DFT results

Crystal, Symmetry, System, Method, Remark, Result
B4MoNb, #71, -, PET-OMAD-S (machine-learned potential), -, shear modulus (Hill average) 178.1 GPa; Young's modulus (Hill average) 438.9 GPa; highest zone-centre vibration of the computed cell 821.1 cm⁻¹; energy of mixing from NbB2 and MoB2 in the P6/mmm structure 5.203 meV/atom; Poisson's ratio (Hill average) 0.232; longitudinal speed of sound in a polycrystal 8.387 km/s
SSeSn, #8, -, PBE+D3(BJ), -, volume 24 Å³/atom
ZnGeTe3, Pm, -, hybrid DFT (HSE06), "doubtful: the step to a band edge, which was taken from another method's bands, may not hold here", theoretical band gap 0.3 eV
ordered K0.5Rb1.5NiO2, #38, -, DFT (r2SCAN), -, largest spin moment on one atom 1.280 μB
CGeSi2, #115, -, DFT-PBEsol, -, density of states within about 0.4 eV of the Fermi level 0.196 states/eV per atom
stishovite (O2Si), #136, "N-on-O substitution, dopant: N, 25%", WC, -, net spin moment of the cell 0.991 μB; largest spin moment on one atom 0.560 μB
AsBiGaIn(11-20) surface, #160, slab thickness = 6.6 Å, DFT-PBEsol, -, electron affinity 4.4 eV
ordered Ge2.5Si0.5C, #156, -, PET-OMAD-S (machine-learned potential), -, formation energy 0.5 eV/atom